When a surface Zr atom (bonded to 6 O, and to O of the adsorbate; 1.3 Å below the adsorbate-free surface's top heavy atom) beside intact adsorbed iPrOH on bare monoclinic ZrO2(-111) (coverage 0.75 per nm²) is calculated with r2SCAN ΔSCF on r2SCAN+rVV10 geometries (remark: its lab check passed, but had no case like this; its calibration, in a metal, may not carry over; less sure for a transition metal in a compound), the Zr 3d5/2 XPS binding energy referred to the vacuum level of the surface before adsorption and calibrated to a single measured peak is 186.77 eV.
When aqueous-phase Ge-O bond scission by HF in the SiGe oxide model cluster GeF3-OSiH3 (microsolvated by 3 extra waters, 1 mol/L etchant, associative route) is calculated with PBE0-D3(BJ)/SMD//B3LYP-D4 (remark: this method missed its lab check), the largest free energy barrier at 25 °C measured from the reactants or any preceding minimum is 37.8 kJ/mol and the log10 of the pseudo-first-order Eyring rate constant per bond in s⁻¹ at 25 °C and 1 mol/L etchant is 6.2.